First-principles data

ZnRu2Co (P-6m2, no. 187) / DFT-r2SCAN (remark: the magnetic order is undecided) / net spin moment: 0.40 μ_B/atom
Ba3HfO5 (P4/mmm) / DFT-r2SCAN / volume: 18.0 A^3/atom
AcBaSiO3N (Pnma, no. 62) / DFT-r2SCAN / net spin moment: 0.00 μ_B/atom
Ni2O3 (R-3), element: O / r2SCAN+U / formation energy of a surface O vacancy: 1.27 eV
MgBaSb(112) surface (P4/nmm, no. 129) / DFT-r2SCAN / specific surface energy: 0.35 J m⁻²
Mg2SbN3 (C2/m, no. 12) / DD-r2SCANH with spin-orbit coupling / computed band gap: 3.99 eV
Sc12K2Ge3PS11 (Ama2, no. 40) / DFT-r2SCAN / compression modulus: 61 GPa
Bi2SnGa2(116) surface (I4/mmm, no. 139) / DFT-r2SCAN / ΔE_ads of undissociated CO2 at the r²SCAN level: -0.10 eV
ZrTa2Ga2C2 (P63/mmc) / DFT-r2SCAN / shear modulus μ: 106 GPa / Young's modulus E: 264 GPa
TiAlAsO6 (P42nm, no. 102), F in an interstitial position / r2SCAN, against HSE06's band edges / depth of the donor charge transition level from the CBM: 1.51 eV / ionisation energy of the defect's deepest level with respect to the closer band edge: 1.51 eV / acceptor level above the VBM: 1.74 eV
HgPd5 (C2/m, no. 12) / DFT (LDA) / compression modulus: 204 GPa
CoMn3As3(012) surface (Pnma, no. 62) / DFT-r2SCAN / work function: 4.28 eV
Ni2Zn14Si17P31 (P2) / r2SCANh / net spin moment: 0.02 μ_B/atom
SnIn6CdTe8Se4 (P1, no. 1) / r2SCAN+rVV10 / shear modulus μ: 13 GPa / Young's modulus E: 33 GPa
HfMg2N3 (C2/m, no. 12) / DFT-r2SCAN / formation enthalpy: -1.21 eV per atom
SrBi2O4 (C2/m) / G0W0 with spin-orbit coupling / computed band gap: 4.04 eV
ZnAl2SiN4 (Cm), (010) surface / DFT-r2SCAN / specific surface energy: 2.41 J m⁻²
Pt2Te3 (R-3m, no. 166) / rev-vdW-DF2 / crystal density: 10.61 g/cc / energy relative to competing phases: -2 meV atom⁻¹ / DOS(EF): 0.29 per eV per atom
GeAs4Se8 (F-43m) / DFT-HSE06 / computed min. direct gap: 1.49 eV / computed band gap with SOC: 0.85 eV
IrSiP (Pmn21, no. 31) / DFT-HSE06 / computed min. direct gap: 1.15 eV / computed band gap with SOC: 0.43 eV
GaPdF7 (C2/c, no. 15) / r2SCAN+rVV10 / shear modulus μ: 21 GPa / Young's modulus E: 53 GPa
15R-ZnS (R3m, no. 160) / DFT-r2SCAN / shear modulus μ: 35 GPa / Young's modulus E: 92 GPa [measured: ZnS (phase not stated): shear modulus 31 GPa (polycrystal, 298 K), Young's modulus 74.5 GPa]
Sc5GeS5 (C2/m, no. 12) / DFT-r2SCAN / shear modulus μ: 58 GPa / Young's modulus E: 142 GPa
NaGeB3 (R-3m, no. 166) / r2SCAN+rVV10 / net spin moment: 0.00 μ_B/atom
NdBN2 (R-3c, no. 167) / DFT-HSE06 / HSE06 bulk modulus: 158 GPa / elastic shear modulus μ at the HSE06 level: 73 GPa / E (HSE06): 191 GPa
V7SiO20 (P-1) / r2SCANh / largest atomic magnetic moment: 0.47 μB / saturation magnetisation μ_0M_s: 0.00 T / energy advantage of parallel spin alignment over the best alternative arrangement: -5 meV per magnetic atom
Th2MgO2Te3 (I4/mmm, no. 139) / r2SCAN+rVV10 / computed band gap: 0.27 eV
Th3SrCN3 (Pm-3m, no. 221) / DFT-HSE06 / computed band gap: 0.00 eV
Zn22Mg2S23(10-1) surface (Pm, no. 6) / DFT-r2SCAN / specific surface energy: 0.64 J m⁻²
Al2CuPN4 (I-4, no. 82) / r2SCAN+rVV10 / volume: 9.9 A^3/atom
CaGe2O5 (Pbam, no. 55) / HSE06, of the electrons alone, at long wavelengths / Δn: 0.088 / n: 1.865
CuAu-ordered AlGaAs2, Be substitutional on Al / the study of a defect (r2SCAN, against HSE06's band edges) / E_f(defect) at EF = (EV + EC)/2 for the most favorable chemical potentials: -0.13 eV